Computed values

According to LDA, the (010) surface of ZnSnO3 in Pnc2 (15.6 Å film) (remark: doubtful: it includes the strain energy of another functional's geometry) has a specific surface energy of 1.39 J/m2. According to mTASK, the Ag-Cu compound Ag7Cu2 in P-1 has a density of electronic states g(E) within roughly 0.2 eV on either side of the Fermi level of 0.225 states/eV per atom.